Simulation summary

PBE predicts that a (10-10)-oriented NiAs-type TiS surface (5.6 Å film) has a surface energy σ of 0.88 J m-2.
LDA predicts that a (001)-oriented C54 TiGe2 surface (13.1 Å film) (remark: doubtful: it includes the strain energy of another functional's geometry) has a surface energy σ of 1.93 J m-2.
r²SCAN+rVV10 predicts that a (110)-oriented VFe surface (space group Pm-3m) (12.0 Å film) (remark: doubtful: it includes the strain energy of another functional's geometry) has a surface energy σ of 2.85 J m-2.
PET-OMat-S (machine-learned potential) predicts that a (0001)-oriented Mn3Sn surface (space group P6_3/mmc) (6.4 Å film) has a surface energy σ of 1.39 J m-2.
PBEsol predicts that a (110)-oriented AuGaAl surface (space group P4mm) (6.5 Å film) has a surface energy σ of 0.86 J m-2.
r2SCAN predicts that the (11-20) surface of WMo6 (space group R-3) (11.7 Å film) (remark: doubtful: it includes the strain energy of another functional's geometry) has a surface energy σ of 3.22 J m-2.
Experiment gives Cr (Im-3m) a mean surface energy of 2.3 J/m² (at the melting point). ADP (force field) gives a (110)-oriented Cr surface (space group Im-3m) (4.0 Å film) a surface energy σ of 2.36 J m-2.
BLYP predicts that a (111)-oriented L12 Ni3Fe surface (space group Pm-3m) (8.2 Å film) (remark: doubtful: it includes the strain energy of another functional's geometry) has a surface energy σ of 1.69 J m-2.